First-principles data

According to hybrid DFT (HSE06), tetragonal ordered Ni₂Ge₀.₅Si₀.₅ in P4/mmm, tetragonal (remark: without LO-TO splitting) has a maximum zone-center phonon frequency (no LO-TO splitting) of 420 cm⁻¹. At the DFT (r2SCAN) level, orthorhombic GaAlNP in Pmn2₁, orthorhombic (remark: without LO-TO splitting) shows a maximum zone-center phonon frequency (no LO-TO splitting) of 664 cm⁻¹. At the vdW-DF3-opt1 level, tetragonal Pt₂CoAl₃ in P4/mmm, tetragonal (remark: without LO-TO splitting) shows a maximum zone-center phonon frequency (no LO-TO splitting) of 345 cm⁻¹. According to PET-OMAD-S+D3(BJ) (machine-learned potential), α-tetrafluoromethane (external pressure of 1 GPa) (remark: without LO-TO splitting) has a maximum zone-center phonon frequency (no LO-TO splitting) of 1257 cm⁻¹.